Simulation summary

compound & system & method & remark & result \\
\hline
amorphous In-Zn oxide (In:Zn = 5:1) & In atom (bonded to 5 O at 2.05 to 2.47 Å), defect-free, quenched sample 7 & r²SCAN & such values missed their lab check, which had only other elements; a learned potential made the glass & ¹¹⁵In NQCC (C_Q) 258 MHz; EFG tensor asymmetry 0.38 \\
amorphous phase of In-Ga-Zn-O with 4:1:1 cation stoichiometry & In atom (bonded to 5 O and 1 H; to 6 O without the defect; 2.40 Å from the defect) at an O vacancy holding one H (charge +1; as H on metal; the missing O was bonded to 2 In and 1 Ga; nearest metals Ga at 1.7 Å, In at 2.4 Å, In at 2.6 Å, In at 3.3 Å and In at 3.6 Å) & LAK on r2SCAN geometries & such values missed their lab check, which had only other elements; a learned potential made the glass & ¹¹⁵In NQCC (C_Q) 303 MHz \\
amorphous In-Ga-Zn oxide (In:Ga:Zn = 1:2:1) & In atom (bonded to 6 O; to 5 O without the defect; 2.96 Å from the defect) at interstitial H (charge -1; as H on metal; nearest metals Ga at 1.6 Å, Ga at 1.8 Å, Ga at 2.8 Å, In at 3.0 Å and Ga at 3.2 Å) & HSE06 on r2SCAN geometries & such values missed their lab check, which had only other elements; a learned potential made the glass; usually not the lowest form at this charge; the sign means little, as η is near 1 & ¹¹⁵In NQCC (C_Q) -254 MHz \\
amorphous indium zinc oxide with an atomic In:Zn ratio of 1:2 & In atom (bonded to 5 O; 3.93 Å from the defect) at interstitial H (charge -1; as H on metal; nearest metals Zn at 1.7 Å, Zn at 1.8 Å, In at 2.9 Å, Zn at 3.0 Å and Zn at 3.2 Å) & LAK on r2SCAN geometries & such values missed their lab check, which had only other elements; a learned potential made the glass; usually not the lowest form at this charge; the sign means little, as η is near 1 & ¹¹⁵In NQCC (C_Q) -145 MHz \\
amorphous indium gallium oxide with an atomic In:Ga ratio of 3:1 & In atom (bonded to 6 O; 3.65 Å from the defect) at an O vacancy (charge 0; the missing O was bonded to 3 In and 1 Ga; nearest metals Ga at 1.6 Å, In at 2.0 Å, In at 2.3 Å, In at 2.7 Å and Ga at 3.4 Å) & HSE06 on r2SCAN geometries & such values missed their lab check, which had only other elements; a learned potential made the glass; it may ionize in a larger cell & ¹¹⁵In NQCC (C_Q) -188 MHz \\
amorphous phase of In-Ga-Zn-O with 3:2:1 cation stoichiometry & In atom (bonded to 5 O; 3.57 Å from the defect) at interstitial H (charge -1; as a hydroxyl; nearest metals Zn at 2.2 Å, Zn at 2.4 Å, Zn at 2.5 Å, In at 3.0 Å and In at 3.1 Å) & LAK on r2SCAN geometries & such values missed their lab check, which had only other elements; a learned potential made the glass; the structure isn't a minimum in HSE06; it may ionize in a larger cell; metals trap two of the electrons, and in HSE06 such forms are almost never as stable as charge +1 & ¹¹⁵In NQCC (C_Q) -115 MHz \\
amorphous indium zinc oxide with an atomic In:Zn ratio of 2:1 & In atom (bonded to 5 O; 2.74 Å from the defect) at an O vacancy (charge 0; the missing O was bonded to 3 In and 1 Zn; nearest metals Zn at 1.8 Å, In at 1.8 Å, In at 2.5 Å, In at 2.7 Å and Zn at 3.8 Å) & LAK on r2SCAN geometries & such values missed their lab check, which had only other elements; a learned potential made the glass; the sign means little, as η is near 1 & ¹¹⁵In NQCC (C_Q) 289 MHz \\
amorphous In-Ga-Zn oxide (In:Ga:Zn = 5:1:6) & In atom (bonded to 6 O; to 5 O without the defect; 3.66 Å from the defect) at an O vacancy (charge 0; the missing O was bonded to 4 Zn; nearest metals Zn at 1.5 Å, Zn at 1.6 Å, Zn at 1.7 Å, Zn at 2.9 Å and Zn at 3.2 Å) & HSE06 on r2SCAN geometries & such values missed their lab check, which had only other elements; a learned potential made the glass & ¹¹⁵In NQCC (C_Q) 298 MHz \\
amorphous In-Ga oxide (In:Ga = 2:1) & In atom (with a share of the trapped electrons; neighbours O at 2.08, 2.15, 2.27 and 2.33 Å; nearest metal In at 2.83 Å; 1.94 Å from the defect) at an O vacancy (charge 0; the missing O was bonded to 2 In and 1 Ga; nearest metals In at 1.7 Å, In at 1.9 Å, Ga at 2.0 Å, In at 3.6 Å and In at 3.8 Å) & HSE06 on r2SCAN geometries & such values missed their lab check, which had only other elements; a learned potential made the glass & ¹¹⁵In NQCC (C_Q) -280 MHz; EFG tensor asymmetry 0.55 \\
amorphous phase of In-Ga-Zn-O with 10:1:1 cation stoichiometry & In atom (bonded to 4 O and 1 H; to 5 O without the defect; 1.99 Å from the defect) at an O vacancy with one H 2.6 Å away (charge -1; as H on metal; the missing O was bonded to 3 In; the metals nearest to the vacant site are In at 1.9 Å, In at 2.2 Å, In at 2.3 Å, In at 2.9 Å and Zn at 3.2 Å) & LAK on r2SCAN geometries & such values missed their lab check, which had only other elements; a learned potential made the glass; it may ionize in a larger cell; metals trap two of the electrons, and in HSE06 such forms are almost never as stable as charge +1 & ¹¹⁵In NQCC (C_Q) 117 MHz \\
amorphous InGaZnO4 & In atom (with a share of the trapped electrons; neighbours O at 2.17, 2.18, 2.23 and 2.28 Å; nearest metal In at 2.90 Å; 1.86 Å from the defect) at an O vacancy holding one H (charge -1; as H on metal; the missing O was bonded to 2 In and 1 Zn; nearest metals In at 1.8 Å, In at 1.9 Å, Zn at 2.2 Å, Ga at 2.8 Å and Ga at 3.0 Å) & r²SCAN & such values missed their lab check, which had only other elements; a learned potential made the glass; the structure isn't a minimum in HSE06; it may ionize in a larger cell; metals trap two of the electrons, and in HSE06 such forms are almost never as stable as charge +1 & ¹¹⁵In NQCC (C_Q) 309 MHz; EFG tensor asymmetry 0.48 \\
amorphous In-Zn oxide (In:Zn = 1:1) & In atom (bonded to 7 O at 2.21 to 2.36 Å), defect-free, quenched sample 7 & HSE06 on r2SCAN geometries & such values missed their lab check, which had only other elements; a learned potential made the glass & ¹¹⁵In NQCC (C_Q) 134 MHz \\
In2O3 in the amorphous state & In atom (bonded to 4 O and 1 H; to 5 O without the defect; 1.96 Å from the defect) at interstitial H (charge -1; as H on metal; nearest metals In at 1.9 Å, In at 2.0 Å, In at 2.9 Å, In at 3.3 Å and In at 3.4 Å) & LAK on r2SCAN geometries & such values missed their lab check, which had only other elements; a learned potential made the glass; the structure isn't a minimum in HSE06; usually not the lowest form at this charge; the sign means little, as η is near 1 & ¹¹⁵In NQCC (C_Q) 216 MHz \\
amorphous In-Ga oxide (In:Ga = 1:2) & In atom (bonded to 5 O and 1 H; to 6 O without the defect; 2.31 Å from the defect) at an O vacancy holding one H (charge +1; as H on metal; the missing O was bonded to 3 In and 1 Ga; nearest metals Ga at 1.9 Å, In at 2.1 Å, In at 2.3 Å, In at 2.7 Å and In at 3.6 Å) & LAK on r2SCAN geometries & such values missed their lab check, which had only other elements; a learned potential made the glass & ¹¹⁵In NQCC (C_Q) 321 MHz \\
amorphous In-Zn oxide (In:Zn = 1:5) & In atom (bonded to 6 O at 2.17 to 2.29 Å), defect-free, quenched sample 4 & r²SCAN & such values missed their lab check, which had only other elements; a learned potential made the glass & ¹¹⁵In NQCC (C_Q) 118 MHz; EFG tensor asymmetry 0.52 \\
amorphous phase of In-Ga-Zn-O with 5:1:3 cation stoichiometry & In atom (bonded to 6 O at 2.15 to 2.28 Å), undefected host, quenched structure no. 5 & HSE06 on r2SCAN geometries & such values missed their lab check, which had only other elements; a learned potential made the glass; the sign means little, as η is near 1 & ¹¹⁵In NQCC (C_Q) -75 MHz \\